Simulation summary

Formula & Theory & Remark & Result \\
\hline
CH$_{3}$C(O)$_{2}$CHC(CH$_{3}$)O* + O* → CH$_{3}$C(O)$_{2}$CHC(CH$_{2}$)O* + OH* on Ru(10$\bar{1}$1) & rev-vdW-DF2 & the barrier may be too low, as DFT didn't follow the whole path & C–H distance in the transition state, breaking bond 1.55 Å; d$_{TS}$(H-O), forming bond 1.11 Å; imaginary frequency of the transition state (magnitude, rigid slab) 424 cm^-1; net Bader charge on the adsorbate in the activated complex -2.17 e; ΔE$_{ZPE}$‡ for the forward reaction -0.11 eV \\
H-transfer step from adsorbed CHC(CF$_{3}$)O to the Rh(211) surface, CHC(CF$_{3}$)O* → CC(CF$_{3}$)O* + H* & rev-vdW-DF2 & - & C–H distance in the transition state, breaking bond 1.49 Å; imaginary frequency of the transition state (magnitude, rigid slab) 692 cm^-1; net Bader charge on the adsorbate in the activated complex -0.80 e; ΔE$_{ZPE}$‡ for the forward reaction -0.15 eV \\